Task: estimate the hybrid DFT (HSE06) result for Ni substituting for V in MgV2O4 in I41/amd (1 in 8).
Answer: total spin moment per cell 1 Bohr magnetons and maximum atom-resolved spin moment 1.725 Bohr magnetons

Task: estimate the hybrid DFT (HSE06) result for a neutral Se vacancy defect (site 2 of 2) in LaMn4Se8 in R-3m, #166 (simulation box of 26 atoms) (remark: doubtful: the cells may differ in a second way, such as a distortion that only some of them made, so their differences needn't come from the stated change).
Answer: total spin moment per cell 32 Bohr magnetons and maximum atom-resolved spin moment 4.370 Bohr magnetons

Q: What does r2SCAN+rVV10 give for Fe at the Al position in delafossite CuAlO2 in R-3m, #166 (site fraction 1/16)?
A: The total spin moment per cell is 5 Bohr magnetons and the maximum atom-resolved spin moment is 3.995 Bohr magnetons.

Task: estimate the r2SCAN+D3(BJ)-ATM result for P at the S position in RbSO4F in P-1, #2 (16.7% P doping).
Answer: total spin moment per cell 1 Bohr magnetons and maximum atom-resolved spin moment 0.362 Bohr magnetons

Q: What does DD-RSH-CAM give for Ag at the Mg position in sodalite-type Mg4P6N12S (25% Ag doping)?
A: The total spin moment per cell is 1 Bohr magnetons and the maximum atom-resolved spin moment is 0.266 Bohr magnetons.

Task: estimate the r2SCAN+rVV10 result for Cl substituting for F in CrNiF6 in R-3 (1 in 24).
Answer: total spin moment per cell 0.000 Bohr magnetons and maximum atom-resolved spin moment 1.853 Bohr magnetons

Q: What does hybrid DFT (HSE06) give for Nb at the Ru position in Sr3CoRuO6 in R-3c, #167 (site fraction 1/4)?
A: The total spin moment per cell is 17 Bohr magnetons and the maximum atom-resolved spin moment is 2.707 Bohr magnetons.

Task: estimate the DFT (r2SCAN) result for Sc at the Nb position in ilmenite-type LiNbO3 (site fraction 1/8).
Answer: total spin moment per cell 2 Bohr magnetons and maximum atom-resolved spin moment 0.484 Bohr magnetons

Q: What does MS0 give for Sb at the Pb position in HPb2PF10 in P-1, #2 (site fraction 1/4)?
A: The total spin moment per cell is 0.999 Bohr magnetons.

Task: estimate the r2SCAN+rVV10 result for the neutral F self-interstitial in Hg3S2F2 in I213, #199 (simulation box of 28 atoms) (remark: doubtful).
Answer: total spin moment per cell 1 Bohr magnetons and maximum atom-resolved spin moment 0.360 Bohr magnetons

Task: estimate the DFT (r2SCAN) result for Mn substituting for Zn in Cd3ZnS3Te in Cm (1 in 4).
Answer: total spin moment per cell 5 Bohr magnetons and maximum atom-resolved spin moment 4.393 Bohr magnetons

Task: estimate the DFT (r2SCAN) result for Fe substituting for Ti in Sn2TiO4 in P42/mbc (1 in 4) (remark: doubtful: the moment doesn't fit the electron count, so bands are partly filled on this k-mesh).
Answer: total spin moment per cell 4.585 Bohr magnetons and maximum atom-resolved spin moment 4.012 Bohr magnetons

Task: estimate the MGGAC result for W at the Cr position in Cu4CrSe4 in I-42m, #121 (site fraction 1/4) (remark: doubtful: the run may have ended in a false, metastable or unconverged electronic or spin state).
Answer: total spin moment per cell 8.119 Bohr magnetons and maximum atom-resolved spin moment 3.302 Bohr magnetons

Q: What does DFT (PBEsol) give for Cd at the Ga position (site 1 of 2) in In3Ga2AlN6 in R3, #146 (site fraction 1/4) (remark: doubtful)?
A: The total spin moment per cell is 0.243 Bohr magnetons and the maximum atom-resolved spin moment is 0.034 Bohr magnetons.

Q: What does optB88-vdW give for W substituting for Sn in pyrite-type SnO2 in Pa-3 (1 in 8) (remark: doubtful: the moment doesn't fit the electron count, so bands are partly filled on this k-mesh)?
A: The total spin moment per cell is 0.938 Bohr magnetons and the maximum atom-resolved spin moment is 0.562 Bohr magnetons.

Q: What does DFT (r2SCAN) give for Ti at the Rh position in Rb3RhF6 in P-1, #2 (site fraction 1/4)?
A: The total spin moment per cell is 1 Bohr magnetons and the maximum atom-resolved spin moment is 0.748 Bohr magnetons.